Computed values

bare W(110), MoCl5 adsorbed on a full inhibitor layer of 1-octanethiol (bound by OctSH → C8H17S* + ½ H2; 6.1 per nm²), less one molecule per cell,, 1.48 nm² cell / rev-vdW-DF2//r²SCAN+rVV10 (remark: not checked against measurements; it binds more strongly between the inhibitors; the adsorbed precursor is ionized, so this holds only at about one per cell) / energy change on adsorption of the intact molecule (negative if bound) -0.99 eV
clean TiN(100), tricarbonyl(trimethylenemethane)ruthenium adsorbed on a full inhibitor layer of trimethoxy(phenyl)silane (bound by SiPh(OMe)3 → SiC8H11O2* + CH3O*; 1.1 per nm²), 1.78 nm² of surface per supercell / r²SCAN+rVV10 (remark: not checked against measurements; the adsorbed precursor has a lower state, perhaps behind a barrier) / energy change on adsorption of the intact molecule (negative if bound) -0.87 eV
disordered RuO2 layer on Ru(0001), with 3.8 OH per nm² (a model of ruthenium's native oxide), bis(cyclopentadienyl)cobalt adsorbed, 1.57 nm² cell / optB88-vdW//r²SCAN+rVV10 (remark: not checked against measurements; crowded by its periodic images; its electronic state is in doubt; one patch of a glass that a learned potential made; the adsorbed molecule is an ion) / energy change on adsorption of the intact molecule (negative if bound) -2.39 eV
bare tetragonal W2N(001), β-Mo2N-type, MoO2Cl2 adsorbed on a full inhibitor layer of (dimethylamino)trimethylsilane (bound by SiMe3(NMe2) → SiC5H14N* + ½ H2; 2.0 per nm²), less one molecule per cell,, 1.46 nm² of surface per supercell / optB88-vdW//r²SCAN+rVV10 (remark: not checked against measurements; a better pose may have been missed; its electronic state is in doubt; the slab has a lower form) / energy change on adsorption of the intact molecule (negative if bound) -5.17 eV